Calculated properties

At the PBE level, the Y-Sc-Cu compound YScCu2 (P4/mmm) shows a density ρ of 5.632 g/cm³, an average nearest-neighbor distance ⟨dNN⟩ of 2.923 Å, a mean bond length at the Y site for 8-fold coordination of 2.923 Å and a mean bond length at the Sc site for 8-fold coordination of 2.923 Å.
At the PBEsol level, copper aluminum oxide (CuAl5O8) (Pmna) shows a density ρ of 4.185 g/cm³, an average nearest-neighbor distance ⟨dNN⟩ of 1.844 Å, a cell parameter a of 5.700 Å, a unit cell dimension b of 5.677 Å, a cell parameter along the c axis of 8.006 Å and a mean bond length at the Cu site for 6-fold coordination of 2.143 Å.
At the PBEsol level, Na2BrCl (P4/mmm) shows a density ρ of 2.768 g/cm³, an average nearest-neighbor distance ⟨dNN⟩ of 2.891 Å, a mean bond length at the Cl site for 6-fold coordination of 2.892 Å and a mean bond length at the Br site for 6-fold coordination of 2.892 Å.
According to PBEsol, SnSiGeN4 (P2_1/m) has a density ρ of 5.029 g/cm³, an average nearest-neighbor distance ⟨dNN⟩ of 1.805 Å, a cell parameter a of 8.087 Å, a unit cell dimension b of 3.122 Å, a cell parameter along the c axis of 8.198 Å and a cell angle beta (conventional cell) of 118.5 °.
At the PBEsol level, aluminum indium gallium oxide (Al2InGaO6) (R3) shows a density ρ of 5.720 g/cm³, an average nearest-neighbor distance ⟨dNN⟩ of 1.911 Å, a cell parameter a of 5.022 Å, a cell parameter along the c axis of 13.34 Å, a mean bond length at the In site for 6-fold coordination of 2.180 Å and a mean bond length at the Al site for 6-fold coordination of 1.935 Å.
According to PBEsol, Sr2HfZrO6 (P4/mmm) has a density ρ of 6.447 g/cm³, an average nearest-neighbor distance ⟨dNN⟩ of 2.223 Å, a cell parameter a of 5.819 Å, a cell parameter along the c axis of 4.114 Å and a mean bond length at the Sr site for 12-fold coordination of 2.910 Å.
According to PBE, Si4Ge3C (P-43m) has a density ρ of 3.851 g/cm³, an average nearest-neighbor distance ⟨dNN⟩ of 2.164 Å, a cell parameter a of 5.284 Å, a mean bond length at the Ge site for 4-fold coordination of 2.386 Å and a mean bond length at the C site for 4-fold coordination of 2.031 Å.
At the PBE level, W3Al2MoN6 (Cm) shows a density ρ of 11.02 g/cm³, an average nearest-neighbor distance ⟨dNN⟩ of 2.075 Å, a cell parameter a of 11.88 Å, a unit cell dimension b of 2.864 Å, a cell parameter along the c axis of 7.509 Å and a cell angle beta (conventional cell) of 112.1 °.
According to r2SCAN, copper sulfide (Cu3S4) (Fd-3m) has a density ρ of 4.617 g/cm³, an average nearest-neighbor distance ⟨dNN⟩ of 2.266 Å, a cell parameter a of 9.717 Å and a mean bond length at the Cu site for 4-fold coordination of 2.316 Å.
According to PBE, Li2BiAsO6 (R3) has a density ρ of 5.669 g/cm³, an average nearest-neighbor distance ⟨dNN⟩ of 1.944 Å, a cell parameter a of 5.248 Å, a cell parameter along the c axis of 14.51 Å, a mean bond length at the As site for 6-fold coordination of 1.886 Å and a mean bond length at the Bi site for 6-fold coordination of 2.140 Å.
At the r2SCAN level, Hf2Ti2NbC3N2 (Imm2) shows a density ρ of 9.161 g/cm³, an average nearest-neighbor distance ⟨dNN⟩ of 2.206 Å, a cell parameter a of 3.146 Å, a unit cell dimension b of 4.482 Å, a cell parameter along the c axis of 15.67 Å and a mean bond length at the N site for 6-fold coordination of 2.233 Å.
According to PBEsol, the Mn-Co compound MnCo (P4/mmm) has a density ρ of 9.346 g/cm³, an average nearest-neighbor distance ⟨dNN⟩ of 2.414 Å, a mean bond length at the Mn site for 12-fold coordination of 2.428 Å and a mean bond length at the Co site for 12-fold coordination of 2.428 Å.